Simulation summary

r²SCAN+rVV10 run on (101)-oriented α-cristobalite SiO₂ with 2.4 O–TMS and 2.4 OH surface groups per 100 Å², gain peak (mostly the symmetric C-H stretch of CH3 bonded to Si) in the infrared difference spectrum (after less before, reacting groups only, field normal to the surface, 20 cm-1 line width) of the step O-H* + SiMe3(NMe2) → O-SiMe3* + HNMe2, cell covering 1.6 square nanometres (remark: not checked against measurements; one of several forms of this termination; the product may have lower forms) finished: IR intensity gained per cell (single-line equivalent at equal height) = 5.0 km/mol
r²SCAN+rVV10 run on Ru(0001) + 1/4 ML O (hcp hollows, 2×2), gain peak (mostly the scissor of CH2 bonded to C and Ru) in the infrared difference spectrum (after less before, reacting groups only, field normal to the surface, 20 cm-1 line width) of the step Pt(MeCp)Me3 → C9H15Pt* + H* (Pt(MeCp)Me3 dissociates at a C-H bond of the ring's methyl), cell covering 1.0 square nanometres (remark: not checked against measurements; the product may have lower forms) finished: IR intensity gained per cell (single-line equivalent at equal height) = 3.8 km/mol
r²SCAN+rVV10 run on (0001)-oriented β-Si₃N₄ with 6.0 NH₂ and 6.0 NH surface species per nm², gain peak (mostly the N-H stretch of weakly hydrogen-bonded NH2 bonded to Hf and Si; the lower in wavenumber of 2 such) in the infrared difference spectrum (after less before, reacting groups only, field normal to the surface, 20 cm-1 line width) of the step N-H* + HfI4 → N-HfI3* + HI, cell covering 1.5 square nanometres (remark: not checked against measurements; the product may have lower forms) finished: IR intensity gained per cell (single-line equivalent at equal height) = 40 km/mol
r²SCAN+rVV10 run on Si(100)-(2×1) with the dangling bond of each dimer atom saturated by H, gain peak (mostly the C-H stretch of CH bonded to two C and Ru) in the infrared difference spectrum (after less before, reacting groups only, field normal to the surface, 20 cm-1 line width) of the step Si-H* + Ru(EtCp)(dmpd) → Si-Ru(EtCp)* + Hdmpd (dmpd = 2,4-dimethylpentadienyl), cell covering 1.2 square nanometres (remark: not checked against measurements; the product may have lower forms) finished: IR intensity gained per cell (single-line equivalent at equal height) = 1.4 km/mol
r²SCAN+rVV10 run on H-passivated 4H-SiC(0001) with one H per top-layer Si atom, gain peak (mostly the antisymmetric C-H stretch of CH3 bonded to N; the lower in wavenumber of 2 such) in the infrared difference spectrum (after less before, reacting groups only, field normal to the surface, 20 cm-1 line width) of the step Si-H* + Hf(NMe2)4 → Si-Hf(NMe2)3* + HNMe2, cell covering 1.0 square nanometres (remark: not checked against measurements; the product may have lower forms) finished: IR intensity gained per cell (single-line equivalent at equal height) = 130 km/mol
r²SCAN+rVV10 run on hydroxylated monoclinic ZrO2(001), with 7.5 bridging OH per nm², gain peak (mostly the O-H stretch of hydrogen-bonded OH bonded to two Zr; the higher in wavenumber of 2 such) in the infrared difference spectrum (after less before, reacting groups only, field normal to the surface, 20 cm-1 line width) of the step O-H* + SiMe3(NMe2) → O-SiMe3* + HNMe2, 1.1 nm² cell (remark: not checked against measurements; the product may have lower forms) finished: IR intensity gained per cell (single-line equivalent at equal height) = 1.6 km/mol
r²SCAN+rVV10 run on Mo(110) (clean), gain peak (mostly the bend of NH bonded to C and two Mo) in the infrared difference spectrum (after less before, reacting groups only, field normal to the surface, 20 cm-1 line width) of the step aniline → NHPh* + H* (aniline dissociates at a bond to H), cell covering 1.1 square nanometres (remark: not checked against measurements; the product may have lower forms) finished: IR intensity gained per cell (single-line equivalent at equal height) = 1.8 km/mol